Simulation summary

When a neutral O vacancy (site 3 of 4) in SnGeHf2O8 (Cmm2) (24-atom cell, from the pure elements) is calculated with PW91 (remark: doubtful: it includes the strain energy of another functional's geometry), the formation energy is 4.13 eV.
We ran PET-OMAD-S (machine-learned potential) on a neutral vacant Zr site (VZr) in γ-ZrH (32-site supercell, μ_Zr at the Zr-rich limit) and found that its formation energy is 2.42 eV.
When a neutral vacant Ge site (VGe) (site 1 of 2) in alpha-Ge3N4 (28-site supercell, μ_Ge at the Ge-rich limit) is calculated with revPBE (remark: doubtful: it includes the strain energy of another functional's geometry), the formation energy is 7.98 eV.
When a neutral vacant Se site (VSe) (site 6 of 7) in trigonal W4SSe7 (P3m1) (36-atom supercell, referenced to the pure elements) is calculated with PBE+D3(BJ), the formation energy is 3.18 eV.
When a neutral Ba interstitial in Ba2TiNbO6 (P4/mmm) (30-atom cell, from the pure elements) is calculated with GGA-PBEsol (remark: doubtful), the formation energy is 11.69 eV.
When a neutral Sc vacancy in ScRuP (P-62m) (27-atom cell, from the pure elements) is calculated with PET-MAD-S 1.6 (machine-learned potential), the formation energy is 3.16 eV.
When a neutral H interstitial in Sn6Ge5Si (P1) (24-atom cell, from the pure elements) is calculated with r2SCAN+rVV10 (remark: doubtful: it includes the strain energy of another functional's geometry), the formation energy is 1.22 eV.
We ran GGA-PBE on a neutral vacant O site (VO) (site 4 of 4) in monoclinic GeSi3O8 (C2) (24-atom supercell, referenced to the pure elements) and found that its formation energy is 5.02 eV.
We ran GGA-PBEsol on a neutral vacant In site (VIn) in hexagonal InBaBO3F2 (P-62c) (48-atom supercell, referenced to the pure elements) and found that its formation energy is 8.32 eV.
We ran LDA on a neutral Y-on-Sc antisite defect (YSc) (site 1 of 2) in orthorhombic Sc4YN5 (Immm) (30-atom supercell, referenced to the pure elements) (remark: doubtful: it includes the strain energy of another functional's geometry) and found that its formation energy is 0.30 eV.
We ran GGA-PBE on a neutral vacant Pd site (VPd) (14-fold site) in tetragonal Pd3Al2 (I4/mmm) (25-site supercell, μ_Al at the Al-rich limit) and found that its formation energy is 0.36 eV.
When a neutral vacant In site (VIn) in trigonal GaInCu2O4 (P-3m1) (32-atom supercell, referenced to the pure elements) is calculated with PBE+D3(BJ) (remark: doubtful: it includes the strain energy of another functional's geometry), the formation energy is 5.86 eV.